DFT results

[r2SCAN+rVV10] Al2Sn4O10(O2) in P-1: cell volume per atom = 14.2 Å³ per atom